Within HSE06, tetragonal K2LiScI2Br4 (I4/m) (+1.5% biaxial (110) strain at constant perpendicular cell length) is found to have a theoretical E_g^dir of 4.141 eV. Within CAM-B3LYP+SOC, tetragonal LiInSe2 (I-42d) (in the LiGaSe2 lattice) is found to have a theoretical E_g^dir of 5.234 eV. Experimentally, unstrained LiInSe2 (Pna21) has a band gap of 2.86 eV. Within DD-r²SCANH, YSH (P-6m2) (+0.8% biaxial strain in the (11-20) plane) is found to have a theoretical E_g^dir of 3.304 eV. Within HSE06, hexagonal RbBaP (P63/mmc) is found to have a theoretical E_g^dir of 1.621 eV.